First-principles data

compound, system, theory, remark, ΔE relative to AbC AbC stacking [meV per unit cell], d_int (distance between the layers' facing atomic planes) [Å], electrostatic potential step Δφ across the slab (vacuum above minus below) [mV], interlayer shear mode (SM) frequency for rigid layers [cm^-1], LB mode frequency (rigid-layer approximation) [cm^-1]
AbC BcA-stacked parallel PtSe₂-on-ZrS₂ heterobilayer, "stacking listed bottom to top, anions in uppercase, layers strained to a common in-plane lattice constant", LDA, not checked against measurements, 36.88, 2.912, 135.0, 13.4, 34.1